crystal, symmetry, case, method, result
TcO₃F (pertechnetyl fluoride), #14, -, r²SCAN+rVV10, heat of formation -1.6 eV/atom
KBaRu4As4, Cmmm, -, DFT (r2SCAN), average C_abs/V of a small sphere in water (λ = 700–1350 nm) 6.8 μm² per μm³; average C_abs/V of a small sphere in water (λ = 400–700 nm) 15.9 μm² per μm³
Sm2B3C2, Cmmm, -, DFT (r2SCAN), D_calc 6.59 g/cc; energy relative to competing phases 6 meV/atom; DOS at the Fermi level 0.31 per eV per atom
CaAu6P2, I4/mmm, -, r²SCAN+rVV10, heat of formation -0.3 eV/atom
LaBiO2S, P3m1, -, hybrid DFT (HSE06), calculated bandgap energy 3.5 eV
Zr₂Au₂In, #127, -, DFT (r2SCAN), solar absorptance αs (flat surface) 43 %; −ε′/ε″ (633 nm) 0.00; spectral reflectance at 633 nm 53 %; visible light transmittance of a film 10 nm thick 20 %; polarization-dependent reflectance difference (633 nm) 8 points; intermediate-to-maximum principal plasma frequency ratio 0.67
LiZn₂, #65, -, "PBEsol, at 300 K with vibrations", vibrationally corrected PBEsol equilibrium volume at 300 K 14.11 Å³ per atom
Ba₃In₉BiTe₂, #139, -, "a learned potential, on a structure that the potential relaxed and DFT didn't", "V_MLIP (MLIP-relaxed geometry, not DFT-relaxed) 31.99 Å³ per atom; MLFF formation energy E_form of the MLFF-optimised structure without DFT re-optimisation -0.679 eV/atom; ML-potential decomposition energy (negative if stable, structure relaxed by the potential and not by DFT) 33 meV/atom"
ordered BaHf₀.₅Ti₀.₅N₂, #99, -, hybrid DFT (HSE06), heat of formation -1.4 eV/atom
PtCu₄Al₂, #12, -, DFT (r2SCAN), heat of formation -0.4 eV/atom
CsAlMo2O8, P-3m1, -, DFT (r2SCAN), ε∞ 2.81; lowest Γ-point optical vibrational wavenumber -37 cm⁻¹; wavenumber of the highest vibrational mode at the Brillouin zone center with TO–LO splitting 1015 cm⁻¹
Cs₂Zn₃GaSb₄, #21, -, r²SCAN+rVV10, Zn EFG Vzz -1.90 10²¹ V/m²; ηQ(Zn) 0.65; highest zero-field nuclear quadrupole resonance (NQR) frequency of Zn-67 1.57 MHz; magnitude of CQ for ⁶⁷Zn 5.62 MHz
NaRhO₂, #166, temperature: 300, "Boltzmann equation in PET-MAD, on a structure that the potential relaxed and DFT didn't", "direction-averaged lattice thermal conductivity at 300 K from the phonon BTE with a machine-learning interatomic potential 37.43 W/m-K; highest principal lattice thermal conductivity at 300 K from the Peierls–Boltzmann equation with a machine-learned force field 51.01 W/m-K; lattice thermal conductivity along the least conductive direction at 300 K (BTE, machine-learned potential) 10.27 W/m-K; κL anisotropy (max/min) at 300 K from the phonon BTE with an ML potential 4.96; κL,avg (300 K, isotopically pure, BTE, MLIP) 37.45 W/m-K; average phonon broadening relative to mode frequency at 300 K from the BTE with a machine-learning force field 1.2 %"
HfSnS₃, #62, -, DFT (r2SCAN), ε∞ 7.34; lowest Γ-point optical vibrational wavenumber 25 cm⁻¹; wavenumber of the highest vibrational mode at the Brillouin zone center with TO–LO splitting 332 cm⁻¹
Na₂B₂O₃(OH)₂, #13, -, "r²SCAN, on the structure from HSE06, of the electrons alone, at long wavelengths", refractive index from the r2SCAN meta-GGA 1.522; Δn (r2SCAN) 0.167
TlCrSe₂, #166, -, DFT (r2SCAN), maximum magnetic moment on an individual atom 3.01 μB; net magnetization 0.37 T; unsigned degree of spin polarisation at EF 77 %; energy change from FM to the most stable non-FM ordering 4 meV per magnetic atom
CaZrO₃ (calcium zirconate), #161, window: 120 400, DFT (PBEsol), position of the strongest Raman peak between 120 and 400 cm⁻¹ 211 cm⁻¹; dS/dΩ of the strongest Raman line within 120–400 cm⁻¹ 103.2 10⁻⁹ per cm and steradian; total Raman scattering efficiency in the 120–400 cm⁻¹ range (excluding LO modes) 334.6 10⁻⁹ per cm and steradian; integrated intensity of the strongest Raman peak between 120 and 400 cm⁻¹ relative to the whole spectrum 18 %; maximum zone-center phonon frequency without the nonanalytic correction 759 cm⁻¹
AgScOBr, #59, -, r²SCAN+rVV10, heat of formation -2.1 eV/atom
KTlO, #216, -, r²SCAN+rVV10, magnetization M 0.0 μB per atom
YCCl, #14, -, r²SCAN+rVV10, in-plane averaged ωp 3.01 eV
BaGeH, #63, species: H2, r²SCAN+rVV10, ΔE for H₂ release 0.90 eV per molecule; weight fraction released as H₂ in the first step 0.24 %
CsInO₂, #166, -, r²SCAN+rVV10, heat of formation -1.7 eV/atom
CsCaAuHg₃, #11, -, DFT (r2SCAN), magnetization M 0.0 μB per atom
Li₄ScTeBr₅, #12, -, DFT (r2SCAN), heat of formation -1.7 eV/atom
Rb₂(NO₃)Cl, #160, -, DFT (PBEsol), heat of formation -1.3 eV/atom
GdCo₁₂B₆, #166, -, "PBEsol, at 300 K with vibrations", vibrationally corrected PBEsol equilibrium volume at 300 K 9.68 Å³ per atom
CdIn₂Cl₆, #149, -, r²SCAN+rVV10, D_calc 3.52 g/cc; energy relative to competing phases 20 meV/atom; cohesive energy per atom 2.95 eV/atom
ZrOSe, #129, -, DFT (r2SCAN), heat of formation -2.6 eV/atom
NaBaAlH₆, #216, -, DFT (r2SCAN), maximum zone-center phonon frequency without the nonanalytic correction 1546 cm⁻¹; wavenumber of the most intense infrared absorption band 802 cm⁻¹; strongest IR peak intensity normalized to the sum of all IR intensities 62 %; IR intensity of the strongest mode 9066 km/mol per formula unit; total IR intensity per unit volume 127.72 km/mol per Å³
LiGa₂Ge₂, #156, -, PBEsol with the coupling to phonons, γ 6.03 mJ/(mol K²)
Mg₃Cu₂Sn₃, #44, compare: mixture, PBEsol against the same mixture, ΔE vs. competing-phase mixture (PBEsol) 58 meV/atom
FeSi₂ (iron disilicide), #123, -, DFT (r2SCAN), −ε′/ε″ (532 nm) 0.00; spectral reflectance at 532 nm 44 %; visible light transmittance of a film 10 nm thick 26 %; polarization-dependent reflectance difference (532 nm) 15 points